TiVO4 (Cm) was studied in DFT (PBE), where its shortest Ti–neighbor distance in the first coordination shell equals 1.770 Å and its longest Ti bond length in the first coordination shell equals 2.165 Å.

Ti<sub>3</sub>SiO<sub>8</sub> (C2/m) was studied in DFT (PBE), where its shortest Ti–neighbor distance in the first coordination shell equals 1.923 Å and its longest Ti bond length in the first coordination shell equals 2.006 Å.

Within DFT (PBEsol), TiPdSi<sub>2</sub> (P2<sub>1</sub>/m) is found to have a shortest Ti–neighbor distance in the first coordination shell of 2.554 Å and a longest Ti bond length in the first coordination shell of 2.739 Å.

Zr<sub>2</sub>Ti<sub>3</sub>N<sub>5</sub> (C2/m) was studied in r2SCAN meta-GGA, where its shortest Ti–neighbor distance in the first coordination shell equals 2.109 Å and its longest Ti bond length in the first coordination shell equals 2.226 Å.

TiW<sub>3</sub> (P2/m) was studied in DFT-LDA, where its shortest Ti–neighbor distance in the first coordination shell equals 2.689 Å and its longest Ti bond length in the first coordination shell equals 2.727 Å.

titanium(III) oxychloride (Pmmn) (under biaxial strain of +3% in the (001) plane) was studied in r²SCAN+D3(BJ) (remark: doubtful), where its shortest Ti–neighbor distance in the first coordination shell equals 2.024 Å.

Hf<sub>2</sub>ZrTiN<sub>4</sub> (P2/m) was studied in DFT (PBEsol), where its shortest Ti–neighbor distance in the first coordination shell equals 2.210 Å and its longest Ti bond length in the first coordination shell equals 2.211 Å.

Within DFT (PBEsol), HfTiN<sub>2</sub>O (Cm) is found to have a shortest Ti–neighbor distance in the first coordination shell of 1.912 Å and a longest Ti bond length in the first coordination shell of 2.301 Å.

TiNiCo<sub>2</sub>Si<sub>2</sub> (P2<sub>1</sub>/c) was studied in DFT (PBEsol), where its shortest Ti–neighbor distance in the first coordination shell equals 2.573 Å and its longest Ti bond length in the first coordination shell equals 2.767 Å.

Within DFT (PBEsol), HfTi<sub>2</sub>VO<sub>8</sub> (P2) is found to have a shortest Ti–neighbor distance in the first coordination shell of 1.860 Å and a longest Ti bond length in the first coordination shell of 2.119 Å.

Within r2SCAN meta-GGA, Ti2V2Si3Ge (Pm) is found to have a shortest Ti–neighbor distance in the first coordination shell of 2.495 Å and a longest Ti bond length in the first coordination shell of 2.804 Å.

Within r2SCAN meta-GGA, Nb<sub>2</sub>TiWO<sub>8</sub> (Cm) is found to have a shortest Ti–neighbor distance in the first coordination shell of 1.831 Å and a longest Ti bond length in the first coordination shell of 2.274 Å.

BST50 (Pm) was studied in DFT (PBEsol), where its shortest Ti–neighbor distance in the first coordination shell equals 1.887 Å and its longest Ti bond length in the first coordination shell equals 2.076 Å.

Ti<sub>3</sub>MoSi<sub>3</sub>Ge (Pm) was studied in DFT (PBEsol), where its shortest Ti–neighbor distance in the first coordination shell equals 2.507 Å and its longest Ti bond length in the first coordination shell equals 2.961 Å.

Within DFT (PBE), TiNbMo<sub>2</sub> (C2/m) is found to have a shortest Ti–neighbor distance in the first coordination shell of 2.724 Å and a longest Ti bond length in the first coordination shell of 3.207 Å.

Hf<sub>3</sub>TiN<sub>4</sub> (P2<sub>1</sub>/m) was studied in DFT (PBEsol), where its shortest Ti–neighbor distance in the first coordination shell equals 2.132 Å and its longest Ti bond length in the first coordination shell equals 2.245 Å.

TiSiP<sub>2</sub>I<sub>2</sub> (Pm) was studied in r²SCAN+D3(BJ), where its shortest Ti–neighbor distance in the first coordination shell equals 2.452 Å and its longest Ti bond length in the first coordination shell equals 2.923 Å.

Within DFT (PBEsol), Ti3Nb2Cr3N8 (Pm) is found to have a shortest Ti–neighbor distance in the first coordination shell of 2.064 Å and a longest Ti bond length in the first coordination shell of 2.158 Å.

Within DFT (PBEsol), SrPbTi<sub>2</sub>O<sub>6</sub> (I4mm) (-2.25% [001] uniaxial strain, lateral dimensions fixed) (remark: doubtful) is found to have a shortest Ti–neighbor distance in the first coordination shell of 1.846 Å and a longest Ti bond length in the first coordination shell of 2.056 Å.

Within DFT-LDA, Ba2ZrTiO6 (P4/mmm) (+1.5% uniaxial strain along [001]) (remark: doubtful) is found to have a shortest Ti–neighbor distance in the first coordination shell of 1.899 Å.

Ti<sub>2</sub>Mo<sub>9</sub>Cu (C2/m) was studied in DFT (PBEsol), where its shortest Ti–neighbor distance in the first coordination shell equals 2.655 Å and its longest Ti bond length in the first coordination shell equals 3.181 Å.

HfTi<sub>3</sub>Si<sub>4</sub> (Pm) was studied in DFT (PBEsol), where its shortest Ti–neighbor distance in the first coordination shell equals 2.544 Å and its longest Ti bond length in the first coordination shell equals 2.814 Å.

TiSi<sub>2</sub>O<sub>6</sub> (C2) was studied in r2SCAN meta-GGA, where its shortest Ti–neighbor distance in the first coordination shell equals 1.807 Å and its longest Ti bond length in the first coordination shell equals 1.810 Å.

Ti<sub>4</sub>NbN<sub>5</sub> (C2/m) was studied in r2SCAN meta-GGA, where its shortest Ti–neighbor distance in the first coordination shell equals 2.092 Å and its longest Ti bond length in the first coordination shell equals 2.142 Å.

strontium titanate (Amm2) (-0.8% [100] uniaxial strain) was studied in DFT (PBEsol) (remark: doubtful: the cell may not be fully relaxed), where its shortest Ti–neighbor distance in the first coordination shell equals 1.896 Å and its longest Ti bond length in the first coordination shell equals 2.016 Å.

Within r2SCAN meta-GGA, ZrTi<sub>3</sub>Si<sub>3</sub>Ge (Pm) is found to have a shortest Ti–neighbor distance in the first coordination shell of 2.549 Å and a longest Ti bond length in the first coordination shell of 2.900 Å.

Within r2SCAN meta-GGA, TiTaWN3 (Pm) is found to have a shortest Ti–neighbor distance in the first coordination shell of 2.157 Å and a longest Ti bond length in the first coordination shell of 2.212 Å.

Ti<sub>3</sub>VSi<sub>4</sub> (Pm) was studied in DFT (PBEsol), where its shortest Ti–neighbor distance in the first coordination shell equals 2.503 Å and its longest Ti bond length in the first coordination shell equals 2.733 Å.

Within DFT (PBEsol), ZrTiCu<sub>2</sub> (Cm) is found to have a shortest Ti–neighbor distance in the first coordination shell of 2.565 Å and a longest Ti bond length in the first coordination shell of 3.190 Å.

Within DFT (PBEsol), HfWTi<sub>2</sub>O<sub>8</sub> (Pm) is found to have a shortest Ti–neighbor distance in the first coordination shell of 1.920 Å and a longest Ti bond length in the first coordination shell of 2.046 Å.

Within r²SCAN+D3(BJ), Hf<sub>3</sub>TiSe<sub>8</sub> (C2/m) is found to have a shortest Ti–neighbor distance in the first coordination shell of 2.582 Å and a longest Ti bond length in the first coordination shell of 2.586 Å.

Hf<sub>2</sub>TiN<sub>3</sub> (Immm) (under biaxial strain of +3% in the (010) plane) was studied in DFT (PBEsol) (remark: doubtful), where its shortest Ti–neighbor distance in the first coordination shell equals 2.181 Å.